DFT results

InGaAlAs3 (I4mm)
functional: HSE06 hybrid DFT
calculated energy gap: 0.00 eV

MnIr3O8 (R-3m), +2% uniaxial strain along [11-20]
functional: HSE06 hybrid DFT
remark: doubtful: the cells may be in different spin or electronic states, so their differences needn't come from the stated change
max. atomic spin moment m$_s$: 3.430 Bohr magnetons

YRu2Li3 (P6/mmm)
functional: GGA-PBEsol
atomic volume: 15.8 A^3/atom

SrRuNi3O8 (R-3m)
functional: SOGGA11
DOS near E$_F$ (about ±0.4 eV): 0.583 states/eV per atom
DOS spin polarization near E$_F$: 24.74 %
max. atomic spin moment m$_s$: 1.314 Bohr magnetons

CoIr$_7$ (Fm$\bar{3}$m)
functional: PBEsol+SOC
magnetization M: 0.15 μ_B/atom

Mo8Al (C2/m)
functional: SevenNet-0 (machine-learned potential)
frequency of the lowest Γ-point optical mode (negative values denote imaginary frequencies): 63.79 cm^-1

C$_{12}$H$_{11}$Cl$_3$CoN$_6$ (P$\bar{1}$), at 0.5 GPa
functional: HSE06+D3(BJ)
magnetization M: 0.09 μ_B/atom

CoCu3Al (I4mm)
functional: EAM (force field)
remark: without LO-TO splitting
ω$_{max}$(Γ): 273 cm^-1

ordered Co$_3$Al$_{2.5}$Ga$_{1.5}$ (Pm)
functional: SevenNet-l3i5 (machine-learned potential)
atomic volume: 13.2 A^3/atom

C5H4N2O2 (P21/m), -2% uniaxial strain along [010]
functional: r²SCAN+D3(BJ)
remark: doubtful
effective mass of electrons: 3.01 m_e

ZnSrO$_2$ (P4/mmm)
functional: r2SCAN meta-GGA
DOS near E$_F$ (about ±0.2 eV): 0.056 states/eV per atom

SbTe$_2$ (C2/m), on the lattice of AsTe2
functional: TASK
DOS near E$_F$ (about ±0.2 eV): 0.403 states/eV per atom

GaNiMgO$_4$ (Imma), +0.5% biaxial strain in the (100) plane
functional: GGA-PBEsol
atomic volume: 9.9 A^3/atom

TiMg$_2$O$_4$ (Imma)
functional: MACE-MPA-0 (machine-learned potential)
E$_{form}$: -3.00 eV per atom
measured: TiMg2O4 (Fd-3m): formation enthalpy -2164 kJ/mol (298 K)

In$_2$CaTe$_4$ (I422)
functional: r2SCAN meta-GGA
atomic volume: 34.6 A^3/atom

Pb$_2$FeC$_6$N$_6$ (P$\bar{3}$)
functional: r2SCAN meta-GGA
effective mass of electrons: 1.53 m_e

Al$_5$AgCu$_4$ (P4/mmm)
functional: DFT-LDA
DOS near E$_F$ (about ±0.2 eV): 0.321 states/eV per atom

ordered Ba$_{0.5}$Ca$_{0.5}$Mg$_2$Bi$_2$ (Cmmm)
functional: DFT-LDA
DOS near E$_F$ (about ±0.2 eV): 0.041 states/eV per atom

Pd$_9$MoTa$_2$ (P4/mmm), +2.4% biaxial strain in the (001) plane
functional: GGA-PBEsol
DOS near E$_F$ (about ±0.4 eV): 0.896 states/eV per atom
DOS spin polarization near E$_F$: 28.42 %
max. atomic spin moment m$_s$: 2.233 Bohr magnetons
strain energy: 13.14 meV per atom
⟨σ$_∥$⟩ (tension positive): 5.596 GPa

AlIn$_3$N$_3$Sb (P3m1)
functional: r²SCAN+rVV10
atomic volume: 18.0 A^3/atom

CdCaAs (C2/m), on the lattice of CaZnAs
functional: SCAN
calculated energy gap: 0.83 eV

Zn$_2$Co$_2$Ce$_3$ (C2/m)
functional: GGA-PBEsol
average distance from the Ce site to its first coordination shell: 2.968 Å

Cu$_3$IrTa$_4$ (Pmmm)
functional: rev-vdW-DF2
DOS near E$_F$ (about ±0.2 eV): 0.756 states/eV per atom

Pt4ZnO8 (R-3m)
functional: r2SCAN meta-GGA
volumetric mass density: 9.532 g/cm3
mean distance to the closest neighbouring atom: 2.065 Å
lattice parameter a: 6.299 Å
unit-cell edge length c: 14.81 Å
mean distance between the platinum site and the 6 closest atoms: 2.097 Å